Computed values

Ga1 Ni9 Y2 (Cmmm, #65), (001) facet | r2SCAN meta-GGA | specific surface energy: 2.00 J/m²